Simulation summary

Within MACE-MPA-0 (machine-learned potential), MnCoPt₆Ni₆ (space group No. 8) is found to have a V/N of 13.5 Å³ per atom. Within r2SCAN+D3(BJ), Hf₄Ti₂SiGe₃ (space group No. 38) is found to have a V/N of 17.4 Å³ per atom.